{"formula": "LaMg2MnGaP4", "sg": "No. 14", "xc": "r²SCAN+rVV10", "energy of formation [eV/atom]": -0.8}
{"formula": "Lu2Co15Ru2", "sg": "No. 166", "xc": "GGA-PBEsol", "energy of formation [eV/atom]": -0.1}
{"formula": "MnAuF3", "sg": "I4/mmm", "xc": "r²SCAN+U", "energy of formation [eV/atom]": -1.9}
{"formula": "LiMgCr6GaC3", "sg": "No. 10", "xc": "r²SCAN", "energy of formation [eV/atom]": 0.0}
{"formula": "SrFeMoO4", "sg": "No. 26", "xc": "r²SCAN+U", "energy of formation [eV/atom]": -2.2}
{"formula": "Mn2Rh12P7", "sg": "No. 174", "xc": "r²SCAN", "energy of formation [eV/atom]": -0.7}
{"formula": "Ag2Zn2O5", "sg": "No. 33", "xc": "r²SCAN", "energy of formation [eV/atom]": -0.7}
{"formula": "PdNbO4", "sg": "No. 52", "xc": "r²SCAN", "energy of formation [eV/atom]": -1.8}
{"formula": "HgNi3XeO8", "sg": "R-3m", "xc": "r²SCAN+U", "energy of formation [eV/atom]": -0.3}
{"formula": "YGe3N3", "sg": "No. 1", "xc": "r²SCAN", "energy of formation [eV/atom]": -0.6}
{"formula": "Rb13Fe17O32", "sg": "No. 82", "xc": "r²SCAN+U", "energy of formation [eV/atom]": -1.7}
{"formula": "Rh2Si3Bi", "sg": "P1", "xc": "r²SCAN", "energy of formation [eV/atom]": -0.5}
{"formula": "LiTaSi2N4", "sg": "P63/mmc", "xc": "r²SCAN", "energy of formation [eV/atom]": -1.1}
{"formula": "V12Cu6Si11", "sg": "C2/c", "case": "no spin", "xc": "r²SCAN", "energy of formation [eV/atom]": -0.4}
{"formula": "TiTcO4", "sg": "No. 14", "xc": "r²SCAN+U", "energy of formation [eV/atom]": -2.5}
{"formula": "CuRuO4", "sg": "No. 14", "xc": "r²SCAN+rVV10", "energy of formation [eV/atom]": -0.9}